Computed values

the gas-phase reaction GeCl3Br → GeCl2Br + Cl by a collision-limit estimate on r²SCAN-D4//PBE0-D3(BJ) (remark: not checked against measurements) -> upper-bound log10 k(p→∞) at 200 °C, with k in s⁻¹ -21.4, upper-bound log10 k(p→∞) at 300 °C, with k in s⁻¹ -14.6, upper-bound log10 k(p→∞) at 400 °C, with k in s⁻¹ -9.8
dissociative electron attachment to gas-phase BiF producing Bi⁻ and F by B2GP-PLYP-D3(BJ)//ωB97X-D3(BJ) (remark: not checked against measurements) -> thermodynamic threshold energy at 0 K 2.87 eV